| formula | symmetry | system | functional | result |
|---|---|---|---|---|
| Bi2Se2Te | - | neutral Te vacancy in a sheet, 35-atom cell | rSCAN | ionization potential 5.3 eV |
| TaNb2N3 | - | (10-10)-oriented film, about 7 Å thick ({11-20} on the underlying hexagonal axes), with As for the outermost N | r2SCAN | density of electronic states g(E) within roughly 0.2 eV on either side of the Fermi level 0.469 states/eV per atom |
| Fe5Co2Pt2Ni | P2/m | - | PBEsol | cell volume per atom 12 Å3/atom |
| GeSiO4 | P-421m, no. 113 | (001) surface, 11.1 Å film | optB88-vdW | calculated electronic band gap 1.0 eV |
| ZnSe | - | (10-10) film, about 10 Å thick, with Te for the outermost Se | HSE06 | calculated min. direct gap 2.090 eV |
| MgAg2 | C2/m, no. 12 | - | LDA | density of electronic states g(E) within roughly 0.2 eV on either side of the Fermi level 0.261 states/eV per atom |
| Al3GaTe2SeS | P3m1 | - | PET-OMAD-S+D3(BJ) (machine-learned potential) | cell volume per atom 25 Å3/atom |
| pyrite-type PdAs2 | - | - | HSE06 | calculated electronic band gap 0.0 eV |
| MoSeTe | R3m, no. 160 | - | LDA | lowest Γ-point phonon frequency excluding acoustic modes (imaginary reported as negative) 141.4 cm-1 |
| In | I4/mmm, no. 139 | (100) surface, 11.5 Å film | LDA | density of electronic states g(E) within roughly 0.2 eV on either side of the Fermi level 0.574 states/eV per atom |
| In2Ga2AlP5 | Cm, no. 8 | point defect Mg_In (site 1 of 2), 1 in 6 | PBEsol | calculated largest energy gap near the Fermi level 1.405 eV; calculated ε(lowest unoccupied) − ε(highest occupied) 0.000 eV |
| Ca6As2Cl3Br3 | P-4m2 | Te substituting for Cl (site 2 of 2), 1 in 6 | PBEsol | energy of substitution 2.8 eV |